{"formula": "Ag4MgMo2Te8O24", "sg": "P1", "xc": "r²SCAN+U", "sizes of spin moments (with spin-orbit coupling, Mo) [μB]": 0.43}